With r²SCAN, we obtain for an O atom (bonded to 2 In, 1 Ga and 1 Zn; 3.11 Å from the defect) at an O vacancy holding one H (charge -1; as H on metal; the missing O was bonded to 1 In and 3 Ga; nearest metals Ga at 2.0 Å, Ga at 2.2 Å, Ga at 2.5 Å, In at 2.5 Å and In at 2.9 Å) in InGaZnO4 in the amorphous state (remark: not checked against measurements; a learned potential made the glass; metals trap two of the electrons, and in HSE06 such forms are almost never as stable as charge +1; without the cell's charged background, about 0.2 eV higher per unit of positive charge; with the core hole its sign may differ) an O 1s binding energy shift without final-state effects, relative to the O average in the defect-free film of -0.32 eV and an initial-state ΔBE(O 1s) vs. the same atom without the defect of 0.05 eV.